{"formula": "wurtzite AlN", "sg": "P63mc", "case": "Ge on Al's site next to Li on Al's site, charge +1, spin 1, about C1 symmetry, nucleus: Al with 4 N at 1.87 to 1.90 Å, 4.62 Å from the atom with the most spin", "xc": "PBEsol on HSE06 geometries", "remark": "the ground state is unsure; the isotropic part lacks core polarization", "isotropic ²⁷Al hyperfine coupling a [MHz]": -9.37, "axial ²⁷Al hyperfine coupling b (A∥ = a + 2b) [MHz]": 0.40}